Computed values

Calculations on Ni$_{3}$Co in P4/mmm with r2SCAN yield a shortest Co–Co distance of 2.45 Å and a shortest Ni–Ni distance of 2.45 Å. Calculations on K$_{2}$Mn(SO$_{4}$)$_{2}$·2H$_{2}$O in P-1 with r2SCAN+U yield a minimum H–O interatomic distance of 0.97 Å, a minimum S–O interatomic distance of 1.47 Å, a minimum Mn–O interatomic distance of 2.16 Å and a minimum K–O interatomic distance of 2.73 Å.